First-principles data

HF₂⁻-mediated Ga–P bond scission in the GaP model cluster Ga(OH)₂(H₂O)-PH₂ in water, 3 further explicit waters, etchant at 1 mol/L, a path on which the metal first binds the new group by r2SCAN-D4/SMD//B3LYP-D4 (remark: this method missed its lab check; the change with temperature is unreliable; the metal has fewer neighbors than in many solids, so may react far more easily than its film; the metal may hold too few waters; ωB97M-V's barriers on metals are below measured ones) -> decadic logarithm of the Eyring–Polanyi rate per bond in s⁻¹ at 80 °C with etchant at 1 mol dm⁻³ 3.1